compound & space group & functional & result & expt. \\
\hline
AgAsOSe & P2$_{1}$, No. 4 & r2SCAN shifted to the HSE06 gap & RI (long-wavelength limit) 2.55; high-frequency dielectric constant 6.52; refractive index n (λ = 589 nm) 2.91; long-wavelength birefringence 0.146; optical birefringence at 589 nm 0.336; absorption threshold for vertical transitions at α = 1 μm⁻¹ 2.20 eV & - \\
Fr$_{2}$IF & P4/nmm, No. 129 & r2SCAN shifted to the HSE06 gap + SOC & RI (long-wavelength limit) 1.71; high-frequency dielectric constant 2.94; refractive index n (λ = 589 nm) 1.75; long-wavelength birefringence 0.012; optical birefringence at 589 nm 0.014; Abbe's number 29 & - \\
BeIn$_{2}$Se$_{4}$ & I-42m, No. 121 & r2SCAN+rVV10 shifted to the HSE06 gap & RI (long-wavelength limit) 2.58; high-frequency dielectric constant 6.64; refractive index n (λ = 589 nm) 2.88; long-wavelength birefringence 0.051; optical birefringence at 589 nm 0.001; absorption threshold for vertical transitions at α = 1 μm⁻¹ 2.04 eV & - \\
Zn2In2S5 & P63mc & r2SCAN+rVV10 shifted to the HSE06 gap & RI (long-wavelength limit) 2.63; high-frequency dielectric constant 6.89; refractive index n (λ = 589 nm) 2.87; long-wavelength birefringence 0.193; optical birefringence at 589 nm 0.264; absorption threshold for vertical transitions at α = 1 μm⁻¹ 0.95 eV & - \\
CoGe & Pnma, No. 62 & r2SCAN shifted to the HSE06 gap & RI (long-wavelength limit) 4.45; high-frequency dielectric constant 19.8; refractive index n (λ = 589 nm) 6.68; long-wavelength birefringence 0.484; optical birefringence at 589 nm 2.128; absorption threshold for vertical transitions at α = 1 μm⁻¹ 1.89 eV & - \\
Na$_{2}$Ca$_{3}$NpO$_{6}$ & C2/m, No. 12 & r2SCAN shifted to the HSE06 gap & RI (long-wavelength limit) 1.81; high-frequency dielectric constant 3.29; refractive index n (λ = 589 nm) 1.84; long-wavelength birefringence 0.044; optical birefringence at 589 nm 0.049; Abbe's number 41 & - \\
SrAs$_{2}$S$_{4}$ & Cc, No. 9 & r2SCAN+rVV10 shifted to the HSE06 gap & RI (long-wavelength limit) 2.56; high-frequency dielectric constant 6.57; refractive index n (λ = 589 nm) 2.81; long-wavelength birefringence 0.168; optical birefringence at 589 nm 0.258; absorption threshold for vertical transitions at α = 1 μm⁻¹ 2.69 eV & - \\
In$_{2}$S$_{3}$ & R-3, No. 148 & r2SCAN shifted to the HSE06 gap & RI (long-wavelength limit) 2.67; high-frequency dielectric constant 7.15; refractive index n (λ = 589 nm) 2.99; long-wavelength birefringence 0.002; optical birefringence at 589 nm 0.063; absorption threshold for vertical transitions at α = 1 μm⁻¹ 1.91 eV & In2S3 (I41/amd): electronic permittivity 6.5; In2S3 (γ, P-3m1): refractive index 3.06 (300 K, As-doped) \\
C$_{11}$H$_{12}$Cl$_{4}$CuN$_{2}$ & C2/c, No. 15 & r2SCAN+rVV10 shifted to the HSE06 gap & RI (long-wavelength limit) 1.76; high-frequency dielectric constant 3.09; refractive index n (λ = 589 nm) 1.80; long-wavelength birefringence 0.153; optical birefringence at 589 nm 0.177; Abbe's number 22 & - \\
C$_{4}$H$_{11}$Br$_{2}$N & Pnma, No. 62 & r2SCAN+rVV10 shifted to the HSE06 gap & RI (long-wavelength limit) 1.68; high-frequency dielectric constant 2.82; refractive index n (λ = 589 nm) 1.71; long-wavelength birefringence 0.139; optical birefringence at 589 nm 0.158; Abbe's number 37 & - \\
monoclinic RbLi3S2 & C2/m & r2SCAN shifted to the HSE06 gap & RI (long-wavelength limit) 1.89; high-frequency dielectric constant 3.56; refractive index n (λ = 589 nm) 1.95; long-wavelength birefringence 0.018; optical birefringence at 589 nm 0.025; Abbe's number 21 & - \\
HgCdBr$_{4}$ & P-4m2, No. 115 & r2SCAN+rVV10 shifted to the HSE06 gap & RI (long-wavelength limit) 2.00; high-frequency dielectric constant 4.02; refractive index n (λ = 589 nm) 2.10; long-wavelength birefringence 0.029; optical birefringence at 589 nm 0.024; Abbe's number 12 & - \\